Calculated properties

Task: estimate the HISS + one-dimensional multiphonon theory with HSE06 coupling result for Sb_Cd in zincblende cadmium telluride (spin-polarized, total moment 1 μB at charge state +2 and 0 μB at charge state +1) (remark: other routes probably dominate; such values missed their lab check badly, and real capture can be far faster).
Answer: σp (direct multiphonon, 300 K, q = +1) 2.3e-19 cm²

Q: What does PBEsol ΔSCF on r2SCAN+rVV10 geometries give for a C atom (bonded to 2 H, N and C; C-N 1.40 Å, C-C 1.52 Å; one of 3 alike) of intact adsorbed Hf(NEt2)4 on O-precovered Ru(0001) (0.25 ML, hcp sites, 2×2) (adsorption density 0.57 nm⁻²) (remark: its lab check passed, but had no case like this)?
A: The C 1s core-level binding energy relative to EF (calibrated against one experimental peak) is 285.13 eV.

Task: estimate the DFT-HSE06 result for La_Zr in ordered Hf0.5Zr0.5O2 (Pc) (spin-polarized, total moment 1 μB at charge state 0 and 0 μB at charge state -1) (remark: the same atoms are lower as another defect; the host also self-traps holes; such energies were too low in their lab check).
Answer: vertical photoionization energy for hole emission from charge state 0 2.32 eV

Q: What does transition-state theory on RPBE//r2SCAN+rVV10 give for the reaction O-Mn(iPr-amd)* + H2O → O-Mn(OH)* + HiPr-amd (co-reactant's ligand exchange; following O-H* + Mn(iPr-amd)2 → O-Mn(iPr-amd)* + HiPr-amd; the grafted Mn is bonded to one O and one OH of the surface; iPr-amd = N,N'-diisopropylacetamidinato) on α-cristobalite SiO2(101) terminated by 4.9 non-geminal single silanol groups per nm² (slab model with a 1.63 nm² lateral cell) (remark: r2SCAN+rVV10 missed its lab check on barriers; a higher saddle may lie on the way; a lower path may exist; the saddle may be that of another motion)?
A: The log10 of the rate in s⁻¹ per unoccupied site for gas-phase reactant at 1 Torr crossing the barrier at 100 °C is 2.2, the log10 of the rate in s⁻¹ per unoccupied site for gas-phase reactant at 1 Torr crossing the barrier at 200 °C is 2.5, the log10 of the rate in s⁻¹ per unoccupied site for gas-phase reactant at 1 Torr crossing the barrier at 300 °C is 2.6, the log10 of the rate in s⁻¹ per unoccupied site for gas-phase reactant at 1 Torr crossing the barrier at 400 °C is 2.8, the log10 of the rate constant in s⁻¹ from the adsorbed state at 100 °C is 10.0 and the log10 of the rate constant in s⁻¹ from the adsorbed state at 200 °C is 11.0.

Task: estimate the r2SCAN on HSE06 geometries result for Ag_Al in corundum (alumina) (charge -1, spin 1/2, about C1 symmetry, nucleus: Al with 6 O at 1.82 to 2.01 Å, 2.83 Å from the atom with the most spin).
Answer: quadrupole coupling constant CQ(²⁷Al) 1.89 MHz and integrated spin magnetization in the atom's Voronoi volume -0.002 electrons

Task: estimate the DFT-r2SCAN result for a freestanding 2.27 nm thick membrane with (110) surface orientation, made of RuSi (ruthenium monosilicide) (Pm-3m) (11-layer slab at 300 K, current in the [001] direction) (remark: not checked against measurements).
Answer: ballistic Landauer conductance per unit width at μ − EF = -0.2 eV 18.1 G₀/nm, ballistic Landauer conductance per unit width at μ − EF = -0.1 eV 18.1 G₀/nm, ballistic Landauer conductance per unit width at μ − EF = +0.1 eV 17.2 G₀/nm and ballistic Landauer conductance per unit width at μ − EF = +0.2 eV 16.4 G₀/nm

Q: What does optB86b-vdW on r2SCAN geometries give for Sb_Nb in NbN (niobium nitride) (P-6m2) (remark: not checked against measurements)?
A: The heat of solution of antimony (references: bulk Sb and bulk Nb) is 5.46 eV.

Task: estimate the PBEsol on r2SCAN geometries result for Ir_i in amorphous Y2Si2O7 (charge state q = -1, electron chemical potential at midgap, average over the cells' most stable sites) (remark: not checked against measurements; a learned potential made the glass; the glass settled further in some cells).
Answer: solution energy relative to bulk Ir 4.58 eV and incorporation energy relative to an isolated Ir atom -3.80 eV

Task: estimate the LAK on r2SCAN geometries result for an In atom (bonded to 6 O; 3.21 Å from the defect) at an O vacancy holding two H (charge +2; as one H on metal and a hydroxyl; the missing O was bonded to 1 In, 2 Ga and 1 Zn; nearest metals Ga at 1.7 Å, Zn at 2.0 Å, In at 2.2 Å, Ga at 2.9 Å and In at 3.8 Å) in amorphous mixed oxide of indium, gallium and zinc in the atomic proportions 2:1:1 (remark: such values missed their lab check, which had only other elements; a learned potential made the glass).
Answer: quadrupole coupling constant C_Q of ¹¹⁵In 96 MHz

Task: estimate the harmonic transition-state theory on optB88-vdW//rev-vdW-DF2 result for the reaction Ni(Me-amd)2* → Ni(CH3NC(CH3)NCH2)(Me-amd)* + H* on Ni/Si-terminated NiSi(111) precovered with 2.6 Si per nm² (1.54 nm² cell, Me-amd: N,N'-dimethylacetamidinate) (remark: the same calculation in rev-vdW-DF2 missed its lab check on clean surfaces' barriers; the surface itself rearranges; the saddle has no imaginary mode on a rigid slab; DFT didn't follow the whole path; may be too fast, as any rise to the separated fragments isn't counted).
Answer: lg(k_fwd/s⁻¹) at 200 °C -9.4, lg(k_fwd/s⁻¹) at 300 °C -5.4 and lg(k_fwd/s⁻¹) at 400 °C -2.6

Task: estimate the LAK on r2SCAN geometries result for a Ga atom (bonded to 4 O; 2.40 Å from the defect) at interstitial H (charge -1; as a hydroxyl; nearest metals Ga at 2.4 Å, Ga at 2.6 Å, Ga at 2.6 Å, In at 2.7 Å and In at 3.4 Å) in amorphous oxide of In and Ga in the atomic ratio 1:1 (remark: such values missed their lab check; a learned potential made the glass; metals trap two of the electrons, and in HSE06 such forms are almost never as stable as charge +1).
Answer: NQCC C_Q for Ga-71 12.3 MHz

Task: estimate the DFT-HSE06 result for vacancy-compensated Ho-doped Pca2₁ HfO2, Ho on 18.8% of cation sites and vacancies on 4.69% of O sites (zero pressure, one Hf26Ho6O61 SQS) (remark: the polar phase is strongly distorted).
Answer: average low-frequency dielectric constant at constant strain 24.1, static relative permittivity εr along the long axis a at constant strain 20.3, static dielectric tensor component ε22 at constant strain 23.4 and clamped static relative permittivity along the polar axis c 28.7

Task: estimate the PBEsol on r2SCAN geometries result for an O vacancy (3.9 Å into the amorphous SiO2 from the electrode's outer plane; nearest its centre are Si at 1.2 Å, Si at 1.5 Å and O at 2.4 Å) in a stack of amorphous SiO2 film with TaN(001) top and bottom electrodes and 4.0 × 10¹⁴ cm⁻² of extra oxygen (remark: atoms' shifts narrowly missed their lab check; one small model of the interface).
Answer: initial-state O 1s binding energy shift due to the defect, for a single atom 2.7 Å from the defect centre 0.00 eV, initial-state O 1s binding energy shift due to the defect, for a single atom 2.9 Å from the defect centre 0.10 eV, initial-state O 1s binding energy shift due to the defect, for a single atom 3.2 Å from the defect centre -0.03 eV, initial-state Si 2p binding energy shift due to the defect, for a single atom 3.3 Å from the defect centre -0.06 eV, initial-state Si 2p binding energy shift due to the defect, for a single atom 3.5 Å from the defect centre 0.02 eV and initial-state O 1s binding energy shift due to the defect, for a single atom 3.6 Å from the defect centre -0.07 eV

Task: estimate the DD-RSH-CAM result for K on In's site in InAlP2 (P-4m2).
Answer: closest potassium–phosphorus distance, charge state +1 2.91 angstrom, off-center displacement of K (charge state +1) 0.98 angstrom, closest potassium–phosphorus distance, charge state 0 2.85 angstrom, off-center displacement of K (charge state 0) 0.99 angstrom, closest potassium–phosphorus distance, charge state -1 2.79 angstrom and off-center displacement of K (charge state -1) 0.55 angstrom

Q: What does r2SCAN+rVV10 give for the band of the C-C stretch of CH3 bonded to C (mixed with the rock of CH3 bonded to C; the higher in wavenumber of 2 such; 2 modes per cell) at the reacting site after the step N-H* + Hf(NEtMe)4 → N-Hf(NEtMe)3* + HNEtMe on (0001) surface of β-Si3N4 bearing 6.0 NH2 and 6.0 NH per square nanometer (computational cell 1.5 nm² in area) (remark: such values missed their lab check in r2SCAN+rVV10; the product may have lower forms)?
A: The ω_harm (intensity-weighted mean) is 1059 cm^-1.

Q: What does LAK on r2SCAN geometries give for P-4m2 Si3Ge with 3.8×10²⁰ Te atoms/cm³ occupying 3.12% of the Ge positions (ordered alloy, periodically repeated neutral dopants, lattice constants fixed at the undoped r2SCAN values, no SOC) (remark: not checked against measurements)?
A: The EV(doped) − EV(undoped) with the host cores aligned is -0.039 eV, the unfolded spectral weight of the valence band maximum is 99 %, the Te-projected weight of the valence-band edge is 1.0 %, the CBM shift upon doping, with host-core alignment is -0.283 eV, the band-unfolding weight of the CBM state is 64 % and the Te contribution to the conduction band minimum is 12 %.

Q: What does HSE06 ΔSCF on r2SCAN+rVV10 geometries give for an O atom (bonded to C and Hf, and to Ti of the surface; one of 3 alike) of intact adsorbed Hf(OMe)4 on anatase TiO2(001) hydroxylated to 4.7 terminal OH groups/nm² (adsorption density 0.78 nm⁻²) (remark: not checked against measurements; the real surface's full reconstruction is left out)?
A: The O 1s core-electron binding energy shift (ΔCEBE) relative to O bonded to both C and Hf in gas-phase tetramethoxyhafnium is 0.41 eV.

Task: estimate the r2SCAN+rVV10 result for the reaction PH2C(CH3)3(g) → PH2* + C(CH3)3* (dissociative adsorption) at the two atoms of one dimer (bare Ge and bare Ge) on H/Ge(001)-(2×1), H-covered everywhere but the reaction site (slab model with a 2.56 nm² lateral cell) (remark: not checked against measurements).
Answer: adsorption energy of the reactant before it reacts (negative values mean binding) -1.51 eV and reaction energy ΔE, separated reactants → product -2.06 eV

Q: What does r2SCAN ΔSCF on r2SCAN+rVV10 geometries give for a B atom (bonded to 3 F, and to N of the surface) of intact adsorbed BF3 on bare cubic TaN(100), distorted (coverage 0.65 per nm²) (remark: its lab check passed, but had no case like this; the thin slab distorts; the surface is metastable, as it has a lower form; the slab is probably too thin, so it may be 0.4 eV off)?
A: The B 1s core-level binding energy relative to EF (calibrated against one experimental peak) is 194.34 eV.

Task: estimate the PBEsol on r2SCAN geometries result for Pd migration by the vacancy mechanism in WSi2 (I4/mmm) (on Si's site, paired with a vacancy of Si, rich limits set by the pure elements or spontaneous vacancies, ignoring other compounds) (remark: the same calculation in r2SCAN missed its lab check; may not be converged with the cell's size; diffusion in real samples may be far faster).
Answer: Ea for diffusion, equilibrium cv, W-rich 2.42 eV and Ea for diffusion, equilibrium cv, Si-rich 3.09 eV

Task: estimate the r2SCAN-D4//ωB97X-D3(BJ) result for the gas-phase oxidative addition Mo(CH2CHCH2)Cp(CO) + HCl → MoH(CH2CHCH2)CpCl(CO) (remark: the same calculation in ωB97M-V missed its lab check on transition metals' reaction enthalpies; a species has a lower, rearranged form; the path may end in a higher isomer of the product).
Answer: ΔH of reaction at 298 K -134.0 kJ mol⁻¹

Task: estimate the HISS result for interstitial H in amorphous In-Zn oxide (In:Zn = 1:5) (150-atom sample no. 4, Fermi level at the conduction band minimum, against ½H2) (remark: a learned potential made the glass; the activation energy is too high, to judge by measurements).
Answer: E_f + Em (lowest formation energy, long-range migration barrier), q = +1 0.23 eV

Task: estimate the r2SCAN+rVV10 result for the etch step (*Ge)(*GeH)(*Si)Si(OH) + HF(g) + H2O(g) → (*Ge)(*Si)SiF(OH) + *GeH2 + H2O(g) (HF breaking the Si-Ge dimer bond, with H2O as the proton's relay) on dimer-reconstructed (100) face of Si0.5Ge0.5 with OH bound to each dimer's silicon atom and H to its germanium partner, alternating sides along the row (Si site with initial bond lengths Si–O 1.66 Å, Si–Si 2.36 Å, Si–Ge 2.40 and 2.46 Å, cleavage of the 2.46 Å bond, 1.22 nm² surface cell) (remark: one random arrangement of the alloy).
Answer: ZPE contribution to E_coads of both molecules before reaction 0.21 eV and zero-point vibrational energy (ZPVE) correction to the reaction energy, with reactants and products at infinite separation 0.03 eV

Q: What does binary-encounter-Bethe (BEB) theory on G0W0 levels//ωB97X-D3(BJ) give for gaseous InEt2Cl (name: chlorodiethylindium) (remark: not checked against measurements)?
A: The Maxwellian EII rate coefficient at kT_e = 2 eV is 5.4e-16 m³/s, the Maxwellian EII rate coefficient at kT_e = 3 eV is 4.5e-15 m³/s, the Maxwellian EII rate coefficient at kT_e = 5 eV is 2.9e-14 m³/s and the Maxwellian EII rate coefficient at kT_e = 10 eV is 1.5e-13 m³/s.